Calculations on Ba3Zn11 [Immm] with DFT (r2SCAN) yield a real dielectric function ε_1(633 nm) of -7.8 and a dielectric loss factor ε″ at 633 nm wavelength of 20.